First-principles data

HSE12s run on BaZnGa (#62), neutral Zn monovacancy (VZn), 24-atom cell finished: density of states within about 0.4 eV of the Fermi energy = 0.553 states/eV per atom
r2SCAN run on ordered Sb2Se1.5Te1.5(100) slab (#71), 8.5 Å film finished: surface energy σ = 0.2 J m-2
HSE03 run on RbLiZnO2 (C2/m), (100) surface, 14.3 Å film finished: CBM depth below vacuum = 1.0 eV
LDA run on In5AlAs6 (#6), neutral As monovacancy (VAs) (site 3 of 6), 24-atom cell (remark: doubtful) finished: net μ_spin per cell = 0.000 μB, largest single-site spin moment (m_max) = 0.000 μB
r2SCAN run on KTlCu2Cl4(010) slab (#23), 18.4 Å film finished: ionization potential (IP) = 5.9 eV
HSE06+D3 run on CaOBr (C2/m), sheet, 1 layer finished: ionization potential (IP) = 8.3 eV
PET-OMAD-S (machine-learned potential) run on Hf6Ga2N (#164) finished: E_f = -0.6 eV atom⁻¹
rVV10 run on ordered Hf0.5Ti0.5S0.25Se1.75 (#156), neutral S-on-Se antisite defect (SSe) (site 5 of 7), 36-atom cell, from the pure elements finished: energy of formation = -0.6 eV
TM run on CdO (P63/m), (10-10) surface, 19.7 Å film finished: calculated E_g (direct) = 0.409 eV [measured: bulk CdO (rock salt, Fm-3m): smallest direct gap 2.3 eV]
HSE06 run on RhPt (P4/nmm), (110) surface, 7.7 Å film (remark: doubtful: it includes the strain energy of another functional's geometry) finished: surface energy σ = 2.4 J m-2
N12-SX run on Cd2HgSeTe2(010) slab (#8), 6.8 Å film (remark: doubtful: it includes the strain energy of another functional's geometry) finished: surface energy σ = 0.2 J m-2
r2SCAN run on TaZn3 (P63/mmc), (0001) surface, 15.5 Å film finished: avg. NN distance r_NN = 2.660 angstrom, z_max − z_min of the slab's atomic positions = 14.09 angstrom, smallest interatomic separation = 2.584 angstrom
r2SCAN run on MnFe2Si (Fm-3m), Ag substituting for Si, 1 in 8 finished: density of states within about 0.4 eV of the Fermi energy = 0.906 states/eV per atom, spin polarization ratio near the Fermi energy = -31.57 %, net μ_spin per cell = 51.52 μB, largest single-site spin moment (m_max) = 2.718 μB
HSE06 run on Ca6SnO8 (Fm-3m), P substituting for O (6-fold site), 1 in 16 finished: calculated largest spacing between adjacent energy levels near the Fermi level = 2.391 eV, calculated HOMO-LUMO energy gap ΔE_HL = 0.000 eV, net μ_spin per cell = 1 μB, largest single-site spin moment (m_max) = 0.354 μB
r2SCAN run on Ni4InSn6(001) slab (#121), 14.1 Å film finished: surface energy σ = 0.5 J m-2
AM05 run on ZrTaIr2 (#123), Au-for-Ir substitution (AuIr), 1 in 16 (remark: doubtful: it includes the strain energy of another functional's geometry) finished: substitution energy E_sub = 1.0 eV
PBEsol run on Ga8NP7 (#146), neutral P-on-Ga antisite defect (PGa) (site 1 of 4), 32-atom cell, from the pure elements finished: energy of formation = 1.3 eV
HSE06 run on LiCaBi (#62) finished: calculated band gap = 1.0 eV
rev-vdW-DF2 run on HfTaSe3Te (P3m1) finished: density of states within about 0.4 eV of the Fermi energy = 0.375 states/eV per atom
HSE06 run on SrTe3 (P-421m) finished: calculated largest spacing between adjacent energy levels near the Fermi level = 1.282 eV, calculated HOMO-LUMO energy gap ΔE_HL = 1.282 eV
r2SCAN run on ordered W0.75Mo0.25Si2 (#65), neutral W monovacancy (VW) (site 1 of 2), 24-atom cell finished: average displacement of first-nearest-neighbor atoms away from the defect site = -0.043 angstrom, largest displacement of a host atom = 0.054 angstrom
HSE06 run on Nb11Mo (#65) (remark: doubtful: it includes the strain energy of another functional's geometry) finished: E_f = 0.0 eV atom⁻¹
TASK run on H4Al2Si2O9 (P1), sheet, 2 layers (remark: doubtful: the cell, or its vacuum, may be too small for this result) finished: calculated band gap = 3.1 eV
PET-MAD-S 1.6 (machine-learned potential) run on LaNi2Si2(100) slab (#129), 6.1 Å film finished: surface energy σ = 1.4 J m-2
HSE06 run on Cr4GeC2As (P-6m2), (11-20) surface, 7.3 Å film finished: calculated band gap = 0.0 eV
r2SCAN run on Ga4NP3(11-20) slab (#156), 5.5 Å film finished: ionization potential (IP) = 5.7 eV
r2SCAN run on CaNi4AsP2 (#123), Sb-for-P substitution (SbP), 1 in 8 finished: density of states within about 0.4 eV of the Fermi energy = 0.554 states/eV per atom
MACE-MPA-0 (machine-learned potential) run on BaSr3O3 (#160) finished: V/N = 29 Å^3/atom
HSE06 run on KLi2F3 (#139) finished: calculated largest spacing between adjacent energy levels near the Fermi level = 9.333 eV, calculated HOMO-LUMO energy gap ΔE_HL = 9.333 eV
PBEsol run on Bi5SbS3Te6, neutral S monovacancy (VS) (site 1 of 3) in a sheet, 30-atom cell (remark: doubtful) finished: CBM depth below vacuum = 4.2 eV
HSE06 run on Nb2CN (P3m1), (11-20) surface, 6.2 Å film finished: density of states within about 0.2 eV of the Fermi energy = 0.371 states/eV per atom
r2SCAN+SOC run on NbPd6Zn (P4/mmm), neutral Nb-on-Zn antisite, 32-atom cell, from the pure elements (remark: doubtful: it includes the strain energy of another functional's geometry) finished: energy of formation = 0.1 eV